First-principles data

hydrogen interstitial defect in amorphous In-Ga-Zn oxide of metal composition In:Ga:Zn = 2:2:1, charge -1, H bonded to an O whose In neighbours lie at 2.08, 2.26, 2.59 Å, next O at 1.78 Å from the H / r²SCAN (remark: a learned potential made the glass; this method's wavenumbers just missed their lab check) / harmonic O-H stretching frequency: 3305 cm⁻¹ / d_O-H: 0.986 angstrom / Q$_B$(H): 0.61 e
interstitial hydrogen in low-density amorphous InGaZnO$_4$ (5.24 g/cm³), charge +1, H bonded to an O whose Ga neighbours lie at 1.86 and 1.93 Å, next O at 1.76 Å from the H / r²SCAN (remark: a learned potential made the glass; this method's wavenumbers just missed their lab check) / harmonic O-H stretching frequency: 3109 cm⁻¹ / d_O-H: 0.997 angstrom / Q$_B$(H): 0.64 e
hydrogen interstitial defect in amorphous In-Ga-Zn oxide of metal composition In:Ga:Zn = 1:3:6, q = -1, hydroxyl with O–Zn = 2.01 Å and O–Ga = 2.06 Å, next O at 2.14 Å from H / r²SCAN (remark: a learned potential made the glass; this method's wavenumbers just missed their lab check) / harmonic O-H stretching frequency: 3696 cm⁻¹ / d_O-H: 0.967 angstrom / Q$_B$(H): 0.56 e
H at an interstitial site in a-In$_2$O$_3$, charge +1, as a hydroxyl whose O is bonded to In at 2.23 Å, In at 2.28 Å, In at 2.38 Å, In at 2.58 Å, with the next O 1.93 Å from H / r²SCAN (remark: a learned potential made the glass; this method's wavenumbers just missed their lab check) / harmonic O-H stretching frequency: 3624 cm⁻¹ / d_O-H: 0.970 angstrom / Q$_B$(H): 0.59 e
H interstitial in amorphous In-Zn-O (In:Zn = 5:1), charge state +1, H forms a hydroxyl on an O with one Zn (1.96 Å) and two In neighbours (2.21, 2.39 Å), nearest other O 1.62 Å from H / r²SCAN (remark: a learned potential made the glass; this method's wavenumbers just missed their lab check) / harmonic O-H stretching frequency: 2838 cm⁻¹ / d_O-H: 1.009 angstrom / Q$_B$(H): 0.62 e
H interstitial in amorphous In-Si-O (In:Si = 5:1), charge +1, H bonded to an O whose In neighbours lie at 2.12, 2.26, 2.52 Å, next O at 1.88 Å from the H / r²SCAN (remark: a learned potential made the glass; this method's wavenumbers just missed their lab check) / harmonic O-H stretching frequency: 3432 cm⁻¹ / d_O-H: 0.979 angstrom / Q$_B$(H): 0.59 e
H interstitial in amorphous In-Zn-O (In:Zn = 1:1), charge +1, H bonded to an O whose Zn neighbours lie at 2.08, 2.08, 2.23 Å, next O at 2.34 Å from the H / r²SCAN (remark: a learned potential made the glass; this method's wavenumbers just missed their lab check) / harmonic O-H stretching frequency: 3654 cm⁻¹ / d_O-H: 0.971 angstrom / Q$_B$(H): 0.58 e
H interstitial in amorphous In-Zn-O (In:Zn = 1:3), charge +1, H bonded to an O whose Zn neighbours lie at 1.98, 2.09, 2.13 Å, next O at 1.51 Å from the H / r²SCAN (remark: a learned potential made the glass; this method's wavenumbers just missed their lab check) / harmonic O-H stretching frequency: 2518 cm⁻¹ / d_O-H: 1.026 angstrom / Q$_B$(H): 0.61 e